Computed values

LaBiO2Se in I4mm
functional: HSE06+D3
cell volume per atom: 18.4 Å³/atom

cubic WTa in Pm-3m, cubic
functional: GGA-PBE
cell volume per atom: 17.0 Å³/atom

hexagonal Nb3CAs2 in P6_3/mmc, hexagonal
functional: GGA-PBE
cell volume per atom: 15.5 Å³/atom

Mn2Fe6O11 in P1
functional: r²SCAN+rVV10
cell volume per atom: 10.3 Å³/atom